* RbKWO₄ (space group C2/m): r²SCAN (remark: without LO-TO splitting) highest zone-center phonon frequency 939 cm-1
* CaSnP2Se6 (space group Pc): r²SCAN (remark: without LO-TO splitting) highest zone-center phonon frequency 480 cm-1